DFT results

Cd2ZnS2Te [P3m1], (11-20) surface, 8.3 Å film by vdW-DF2 (remark: doubtful: it includes the strain energy of another functional's geometry) => surface energy σ 0.18 J/m^2
monoclinic Hf2Te(100) slab [No. 12], 7.5 Å thick layer by PET-OMAD-S (machine-learned potential) => surface energy σ 0.86 J/m^2
rhombohedral Tl2YNaCl6(11-20) slab [No. 148], 11.3 Å thick layer by r²SCAN => surface energy σ 0.29 J/m^2
monoclinic HgCd4SeTe4(010) slab [No. 8], 9.1 Å thick layer by TM (remark: doubtful: it includes the strain energy of another functional's geometry) => surface energy σ 0.25 J/m^2
orthorhombic Ga4CoCa(001) slab [No. 51], 6.8 Å thick layer by SevenNet-l3i5 (machine-learned potential) => surface energy σ 0.51 J/m^2
rutile MoO2 [P42/mnm], (110) surface, 13.1 Å film by PBEsol (remark: doubtful) => surface energy σ 0.89 J/m^2
La2InGa [P4/mmm], (110) surface, 10.7 Å film by LDA (remark: doubtful: it includes the strain energy of another functional's geometry) => surface energy σ 0.99 J/m^2
BaOsCoO6 [P312], (11-20) surface, 5.1 Å film by PBEsol => surface energy σ 0.68 J/m^2
tetragonal Nb4TaCN4(110) slab [No. 107], 8.8 Å thick layer by r²SCAN => surface energy σ 1.37 J/m^2
orthorhombic Cs3H2F(001) slab [No. 71], 19.6 Å thick layer by r²SCAN => surface energy σ 0.23 J/m^2
rhombohedral InAsF6(11-20) slab [No. 148], 15.2 Å thick layer by r²SCAN => surface energy σ 0.09 J/m^2
orthorhombic Zn5Ir6Ge(010) slab [No. 65], 12.7 Å thick layer by HSE06 (remark: doubtful: it includes the strain energy of another functional's geometry) => surface energy σ 2.01 J/m^2
hexagonal SnCu3(11-20) slab [No. 194], 11.0 Å thick layer by r²SCAN => surface energy σ 1.11 J/m^2
tetragonal AgAu4Ni(101) slab [No. 123], 11.1 Å thick layer by EAM (force field) => surface energy σ 1.22 J/m^2
tetragonal In5ZnRh2(001) slab [No. 84], 3.6 Å thick layer by PET-OMAD-S (machine-learned potential) => surface energy σ 1.31 J/m^2
trigonal VAgK2Cl6(10-10) slab [No. 164], 5.9 Å thick layer by SevenNet-0 (machine-learned potential) => surface energy σ 0.08 J/m^2